Simulation summary

CH$_{3}$O adlayer on the Si-terminated C54 TiSi$_{2}$(111) surface, 1.36 nm² cell by RPBE//rev-vdW-DF2 (remark: not checked against measurements; the surface itself rearranges; at best metastable in rev-vdW-DF2; may be far too high, as forms that rebuild the surface were set aside) => Ē_f per adsorbate (θ = 12.5 nm⁻², zero of energy: CH$_{4}$(g), H$_{2}$O(g), H$_{2}$(g)) 1.57 eV, Ē_f per adsorbate (θ = 13.2 nm⁻², zero of energy: CH$_{4}$(g), H$_{2}$O(g), H$_{2}$(g)) 1.78 eV